Calculated properties

1. diffusion of chlorine in bulk copper: GGA-PBEsol (remark: the same calculation in r2SCAN missed its lab check) migration barrier of the pair of substitutional Cl and a vacancy on Cu sites 1.12 eV